Calculated properties

Al2As4GeZn (Cmc2_1), start: r²SCAN / G0W0@r2SCAN / minimum direct gap from r²SCAN-based G₀W₀ 1.16 eV / offset of the smallest direct gap above the band gap in G0W0 starting from r2SCAN 0.12 eV
(001) BCo2Mn surface (Pnma) / r2SCAN / electron work function 4.5 eV
Y4SiTe3 (P2/c) / r2SCAN / formation energy per atom -1.5 eV atom⁻¹
(100) InO8RbW2 surface (P2/c) / band alignment in G0W0 (on r2SCAN's bands) / quasiparticle ionisation energy (IE) from G_0W_0 4.35 eV / G0W0 electron affinity -0.85 eV